Compound & Symmetry & Case & Method & Remark & Result \\
\hline
diamond cubic Si & Fd$\bar{3}$m, #227 & substitutional erbium, charge state +1, off-center Er, free-carrier scattering neglected, defect concentration 1×10²⁰ cm⁻³ & r²SCAN + T-matrix and Boltzmann transport & this method missed its lab check on dopants that give free carriers; rough, as its electronic state depends on the k-points; sensitive to a small gap between the defect's levels & lattice thermal conductivity κ$_L$ at 300 K in the mass-only approximation for defect scattering 63.4 W/m·K; lattice thermal conductivity at 300 K with defect scattering from force-constant changes only 69.6 W/m·K \\
Ca-substituted wurtzite ZnO (8.33% cation-site substitution) & - & (0001) growth plane, +1% biaxial strain, disorder represented by a single quasi-random Zn$_{44}$Ca$_4$O$_{48}$ supercell & r²SCAN+rVV10 & - & volume per cation 24.30 Å³; ratio of the c to the a lattice parameter 1.556; average internal parameter u 0.3898; mean in-plane stress (tensile positive) 1.8 GPa \\
2L H-MoTe$_2$ (parallel, AbA BcB) & - & biaxial strain of -2%, stacking sequence read from the bottom up, capital letters denote anions & rev-vdW-DF2 & not checked against measurements & valence band edge E$_v$ relative to the vacuum above the top surface -5.007 eV; E$_C$ − E$_{vac}$,top -4.077 eV \\
Mo & Im$\bar{3}$m, #229 & migration of the helium interstitial, path: the lowest for long-range travel & r2SCAN & the same calculation in PBEsol missed its lab check & volume of migration, defined as +∂E$_m$/∂p 0.2 Å³; dE_m/dε for in-plane biaxial strain, (110) plane (ε > 0 in tension, min. over orientations) -37 meV/%; strain derivative of the migration barrier for biaxial strain in the (110) plane (tensile positive), maximum over orientations 11 meV/%; (∂E$_m$/∂ε)_min over orientations, uniaxial stress along [100], tension positive -13 meV/%; (∂E$_m$/∂ε)_max over orientations, uniaxial stress along [100], tension positive 4 meV/% \\
amorphous In-Zn oxide (In:Zn = 1:5) & - & Zn atom (bonded to 4 O; 3.22 Å from the defect) at interstitial H (charge -1; as a hydroxyl; nearest metals Zn at 2.4 Å, Zn at 2.4 Å, Zn at 2.6 Å, Zn at 2.8 Å and Zn at 2.9 Å) & LAK on r²SCAN geometries & such values missed their lab check; a learned potential made the glass; it may ionize in a larger cell; metals trap two of the electrons, and in HSE06 such forms are almost never as stable as charge +1; includes a lasting rearrangement of the glass & ⁶⁷Zn NMR quadrupolar coupling parameter C_Q 28.6 MHz \\
amorphous InGaZnO$_4$ generated with a cooling rate of 3 K/ps & - & Zn atom (bonded to 4 O; 3.39 Å from the defect) at interstitial H (charge -1; as H on metal; nearest metals Zn at 1.6 Å, In at 1.8 Å, In at 3.4 Å, In at 3.4 Å and Zn at 3.4 Å) & LAK on r²SCAN geometries & such values missed their lab check; a learned potential made the glass; usually not the lowest form at this charge; includes a lasting rearrangement of the glass; the sign means little, as η is near 1 & ⁶⁷Zn NMR quadrupolar coupling parameter C_Q 19.3 MHz \\
Cl segregated to the coincidence interface between Mo(001) and TiN(001) & - & areal solute density 1/0.79 nm⁻², commensurate 8:9 surface cells, θ = 45°, ε(TiN) = -0.7%, -0.7% & PBEsol & not checked against measurements; an idealized interface, with no sites tried inside the TiN & impurity segregation energy from substitutional solution in bulk molybdenum, energetically most favourable site (negative if bound) -2.78 eV \\
CHC(O)NC* dissociation into CNCO* and CH* on Ru(10$\bar{1}$5) & - & - & harmonic transition-state theory on RPBE//rev-vdW-DF2 & - & log10 of the forward rate constant in s⁻¹ at 200 °C 6.1; log10 of the forward rate constant in s⁻¹ at 300 °C 7.3; log10 of the forward rate constant in s⁻¹ at 400 °C 8.2; base-10 logarithm of the per-site reverse rate constant in s⁻¹ at 300 °C and unit coverages -0.6 \\
gas-phase reaction TiH(OMe)3 → Ti(OMe)2 + MeOH & - & - & transition-state theory on r²SCAN-D4//PBE0-D3(BJ) & not checked against measurements; the saddle lies below the separated products; the program warned about an electronic state; the products need a change of spin & log10 k$_{uni}$ (s⁻¹) in the high-pressure limit at 200 °C -13.3; log10 k$_{uni}$ (s⁻¹) in the high-pressure limit at 300 °C -8.3; log10 k$_{uni}$ (s⁻¹) in the high-pressure limit at 400 °C -5.0 \\
gas-phase ion-pair formation e⁻ + HfCpBr2 → HfBr2⁺ + Cp⁻ + e⁻ & - & - & PBE0-D3(BJ)//ωB97X-D3(BJ) & not checked against measurements & 0 K thermochemical threshold energy 10.29 eV \\
amorphous oxide with a metal composition of In:Ga:Zn = 4:2:3 & - & O atom (bonded to 2 In and 2 Zn; 2.98 Å from the defect) at interstitial H (charge +1; as a hydroxyl; nearest metals Zn at 2.3 Å, In at 2.4 Å, Ga at 2.5 Å, Zn at 2.7 Å and In at 3.0 Å) & r2SCAN & not checked against measurements; a learned potential made the glass; includes a lasting rearrangement of the glass; without the cell's charged background, about 0.2 eV higher per unit of positive charge; with the core hole its sign may differ & O 1s BE shift (initial state only) vs. mean O BE of the defect-free film -0.06 eV; O 1s BE shift (initial state only, same atom, defective minus pristine) -0.24 eV \\
RuO$_4$ adsorbate on a clean RuAl(110) substrate & - & coverage 1.00 per nm², reacted: split into RuO2 (on Al and Ru) and 2 × O (on Al and Ru), 2 Ru-O bonds opened & r²SCAN+rVV10 & this method missed its lab check; other products may be lower & reaction energy for chemisorption from the gas, with reaction at the surface (negative = exothermic) -6.95 eV \\
α-cristobalite SiO2(101) with 4.9 single silanols per nm² & - & band of the rock of CH3 bonded to N (mixed with the antisymmetric deformation of CH3 bonded to N; the highest in wavenumber of 5 such; one mode per cell) at the reacting site after the step O-H* + SiMe2(NMe2)2 → O-SiMe(NMe2)2* + CH4, 1.6 nm² cell & PBEsol & not checked against measurements; the product may have lower forms & IR intensity per cell from the dynamic dipole normal to the surface 3.7 km/mol \\
vanadium–manganese neutral-atom pair in isolation & - & lowest-lying state found, taken as positive with the positive pole at Mn & scalar-relativistic r²SCAN & - & dipole moment with the atoms 1.1 Å apart -1.12 D; dipole moment with the atoms 1.2 Å apart -0.90 D; dipole moment with the atoms 1.3 Å apart -0.79 D; dipole moment with the atoms 1.4 Å apart -0.76 D; dipole moment with the atoms 1.5 Å apart -0.79 D; dipole moment with the atoms 1.6 Å apart -0.92 D \\
zinc blende ZnS & - & zinc divacancy ($\mathrm{V_{Zn}}$–$\mathrm{V_{Zn}}$), most favourable atomic arrangement for each defect charge & HSE06 & not checked against measurements & minimum principal component of the elastic dipole tensor, charge state -2, Fermi level at the valence band maximum (positive for expansion) -8.2 eV; elastic dipole tensor, middle principal component, q = -2, E$_F$ at VBM, positive if the defect expands the lattice -2.0 eV; P$_1$ in the -2 charge state for E$_F$ = E$_v$ (elastic dipole principal values ordered P$_1$ ≥ P$_2$ ≥ P$_3$, positive for dilatation of the crystal) -0.8 eV \\
a free-standing (101) film of 6 cation layers cut from anatase (I41/amd) TiO2 & - & bare & PBEsol on r²SCAN+rVV10 geometries & not checked against measurements & surface energy per unit area (mean of both faces) 0.60 J/m2; absolute difference in E$_{vac}$ between the top and bottom surfaces 0.01 eV \\
the gas-phase dissociative electron attachment e⁻ + SiH3(OH) → SiH2(OH) + H⁻ & - & - & B2GP-PLYP-D3(BJ)//ωB97X-D3(BJ) & not checked against measurements & 0 K thermochemical threshold energy 3.34 eV \\
decomposition of surface-bound cyclo[CH(SiH$_3$)CHCHCHCH] to surface cyclopentadienyl and surface SiH$_3$ on NiSi(111) terminated by both Ni and Si & - & - & rev-vdW-DF2 & this method missed its lab check; a much lower path may exist; the saddle is mainly another motion than the bond's breaking & intrinsic activation energy of the surface step, from the adsorbed reactant 1.52 eV; energy of the activated complex relative to the reactant in the gas phase -0.29 eV \\
B–O bond cleavage in the borosilicate glass cluster model [B(OH)$_3$-OSiH$_3$]⁻ by OH⁻ in aqueous solution & - & 1 M etchant, +3 explicit H2O, dissociative route & PBE0-D3(BJ)/SMD//B3LYP-D4 & this method missed its lab check; continuum solvation is poor at so high a charge & Gibbs free energy of the reactant complex relative to the separated reactants at 25 °C 33.9 kJ/mol; Gibbs energy of the first transition state relative to the separated reactants (B-O breaks, 25 °C) 55.7 kJ/mol; G$_{INT}$ − ΣG(isolated reactants) at 25 °C for the bond-broken intermediate with the vacated site unoccupied 18.8 kJ/mol; free energy of the second transition state (formation of the B–O bond) relative to the isolated reactants at 25 °C 54.5 kJ/mol; Gibbs free energy of the product complex relative to the separated reactants at 25 °C 6.6 kJ/mol \\
gas-phase reaction Al(CH3CH(CH3)O)(CH3)2 + B(OH)(OSiH3)2 → Al(OB(OSiH3)2)(CH3CH(CH3)O)(CH3) + CH4 & - & second reactant: a molecular model of boron's hydroxyl; surface modeled: silica & r²SCAN-D4//ωB97X-D3(BJ) & not checked against measurements & Δ‡H at 298 K (singlet PES, referenced to separated reactants) -28.8 kJ/mol \\
TaN & P$\bar{6}$m2, #187 & WC-type phase, under pure shear stress on (0001) along [1$\bar{1}$00] & r2SCAN & - & strain energy at 17.5% shear strain 215.4 meV atom⁻¹; strain energy at 19.2% shear strain 246.7 meV atom⁻¹; strain energy at 21% shear strain 276.6 meV atom⁻¹ \\
amorphous oxide with a metal composition of In:Ga:Zn = 3:1:1 & - & O atom (neighbours Zn at 1.97 Å (which has 4 O), In at 2.17 Å (6 O), In at 2.18 Å (6 O), In at 2.25 Å (6 O); 2.49 Å from the defect) with the most spin in its sphere at interstitial H (charge 0; as H on metal; nearest metals Zn at 1.7 Å, In at 1.9 Å, In at 3.4 Å, In at 3.5 Å and Zn at 3.6 Å) & r2SCAN & a learned potential made the glass; the structure isn't a minimum in HSE06; this form is never the stable one in HSE06 & Fermi contact coupling A$_{iso}$ of ¹⁷O -38.0 MHz; ¹⁷O HFC tensor principal value of least magnitude 0.0 MHz; intermediate-magnitude ¹⁷O A-tensor principal component -1.0 MHz; oxygen-17 principal hyperfine parameter A of largest magnitude -113 MHz \\
bare Rh(111) surface & - & C atom (in C2H6Al; bonded to 3 H and Al, and to Rh of the surface) of reacted AlHMe2 (split into C2H6Al (on Rh) and H (on Rh)), at a coverage of 1.01/nm² & r²SCAN+rVV10 & other products may be lower & C-H bond distance 1.10 Å; C-Al bond distance 2.34 Å; C(adsorbate)-Rh(surface) bond distance 2.14 Å; vertical position with respect to the top non-H surface atom prior to adsorption 2.3 Å \\
(0001) face of beta-Si$_3$N$_4$ carrying 6.0 NH$_2$ and 6.0 NH groups per square nanometer & - & etch step (*N)2(*NH)SiF + HF(g) → (*N)2SiF2···*NH2 (HF adding across the Si-N back bond (to *NH); biaxially strained by +4%), in-plane cell area of 1.62 nm² & r²SCAN+rVV10 & charges from the smooth valence density & total Bader charge of the gas-derived atoms at the transition state -0.27 e; summed Bader partial charge of the atoms supplied by the gas (after reaction, before product desorption) -0.37 e \\